At the PBEsol+DMFT level, a Co dopant on a Ti site (CoTi) in NiAs-type titanium monosulfide (1 out of 18) shows a largest lasting moment of a d shell in the paramagnet of 1.636 μB and a largest instantaneous moment of a d shell of 1.843 μB. At the PBEsol+DMFT level, L12 TiPt3 shows a largest lasting moment of a d shell in the paramagnet of 0.106 μB and a largest instantaneous moment of a d shell of 1.554 μB. According to PBEsol+DMFT, tetragonal CoAu5 in P4/mmm has a largest lasting moment of a d shell in the paramagnet of 1.785 μB and a largest instantaneous moment of a d shell of 1.939 μB. According to PBEsol+DMFT, FeGe11N12O6 in P1 has a largest lasting moment of a d shell in the paramagnet of 3.902 μB and a largest instantaneous moment of a d shell of 4.024 μB. According to PBEsol+DMFT, the (11-20) face of hexagonal IrCo in P-6m2 (slab thickness = 5.3 Å) has a largest lasting moment of a d shell in the paramagnet of 1.538 μB, a largest instantaneous moment of a d shell of 1.887 μB and a mass enhancement of the quasiparticles of 3.275. According to PBEsol+DMFT, a neutral Cr-on-Pd antisite (site 2 of 5) in CrPd14Te in P4/mmm (32-atom cell) has a largest lasting moment of a d shell in the paramagnet of 4.371 μB and a largest instantaneous moment of a d shell of 4.452 μB. At the PBEsol+DMFT level, tetragonal FeCo4Al3 in P4/mmm shows a largest lasting moment of a d shell in the paramagnet of 2.512 μB and a largest instantaneous moment of a d shell of 2.740 μB. According to PBEsol+DMFT, Fe substituting for Mo (site 3 of 3) in WMo3S6Te2 in P3m1 (16.7% Fe) has a largest lasting moment of a d shell in the paramagnet of 1.194 μB and a largest instantaneous moment of a d shell of 2.041 μB. At the PBEsol+DMFT level, cubic K2LiCrF6 in Fm-3m shows a largest lasting moment of a d shell in the paramagnet of 2.930 μB and a largest instantaneous moment of a d shell of 3.014 μB. According to PBEsol+DMFT, a Zr dopant on a Ti site (ZrTi) (6-fold site) in monoclinic Ti3Ni4Si4 in C2/m (1 out of 9) has a largest lasting moment of a d shell in the paramagnet of 0.086 μB and a largest instantaneous moment of a d shell of 1.623 μB. At the PBEsol+DMFT level, a (101) film of Mg2Pt4Pd2B (about 9 Å thick ({111} on the underlying cubic axes), with Cd for the outermost Mg) shows a largest lasting moment of a d shell in the paramagnet of 0.019 μB, a largest instantaneous moment of a d shell of 0.651 μB and a mass enhancement of the quasiparticles of 1.003. At the PBEsol+DMFT level, orthorhombic sodium nickel fluoride (NaNiF3) in Cmcm (remark: not the ground state) shows a largest lasting moment of a d shell in the paramagnet of 1.931 μB and a largest instantaneous moment of a d shell of 1.948 μB. At the PBEsol+DMFT level, hexagonal titanium monoxide (TiO) in P-62m shows a largest lasting moment of a d shell in the paramagnet of 0.046 μB and a largest instantaneous moment of a d shell of 1.476 μB. At the PBEsol+DMFT level, a Fe dopant on a Cd site (FeCd) in wurtzite cadmium sulfide (1 out of 18) shows a largest lasting moment of a d shell in the paramagnet of 3.824 μB and a largest instantaneous moment of a d shell of 3.852 μB. At the PBEsol+DMFT level, rhombohedral Cr5Al8 in R3m shows a largest lasting moment of a d shell in the paramagnet of 1.008 μB and a largest instantaneous moment of a d shell of 2.248 μB. At the PBEsol+DMFT level, the (10-11) surface of ZrMn6Ge6 in P6/mmm (7.7 Å film) shows a largest lasting moment of a d shell in the paramagnet of 2.924 μB and a largest instantaneous moment of a d shell of 3.227 μB. According to PBEsol+DMFT, Mn2AuN in R-3m has a largest lasting moment of a d shell in the paramagnet of 3.954 μB and a largest instantaneous moment of a d shell of 4.072 μB. According to PBEsol+DMFT, the (110) face of tetragonal MnCo5Ga4 in P4/mmm (slab thickness = 4.0 Å) has a largest lasting moment of a d shell in the paramagnet of 3.663 μB and a largest instantaneous moment of a d shell of 3.806 μB. According to PBEsol+DMFT, Zn substituting for Ni (site 1 of 3) in Fe4PtNi3 in P4/mmm (1 in 12) has a largest lasting moment of a d shell in the paramagnet of 2.335 μB and a largest instantaneous moment of a d shell of 2.648 μB. At the PBEsol+DMFT level, the (0001) face of hexagonal cobalt (Co) in P6/mmm (slab thickness = 4.0 Å) shows a largest lasting moment of a d shell in the paramagnet of 1.567 μB, a largest instantaneous moment of a d shell of 1.828 μB and a mass enhancement of the quasiparticles of 2.619. At the PBEsol+DMFT level, La2Ru3Co in R-3m shows a largest lasting moment of a d shell in the paramagnet of 0.721 μB and a largest instantaneous moment of a d shell of 1.611 μB. According to PBEsol+DMFT, neutral Mn on the Al site (MnAl) in tetragonal YMn2Al2C in P4/mmm (cell size N_atoms = 24) has a largest lasting moment of a d shell in the paramagnet of 3.419 μB and a largest instantaneous moment of a d shell of 3.610 μB. At the PBEsol+DMFT level, the (001) surface of Ni5GeAs2 in Immm (11.2 Å film) shows a largest lasting moment of a d shell in the paramagnet of 0.072 μB, a largest instantaneous moment of a d shell of 1.003 μB and a mass enhancement of the quasiparticles of 1.365. According to PBEsol+DMFT, Te substituting for Se in RbCo2Se2 in I4/mmm (1 in 10) has a largest lasting moment of a d shell in the paramagnet of 0.657 μB and a largest instantaneous moment of a d shell of 1.585 μB.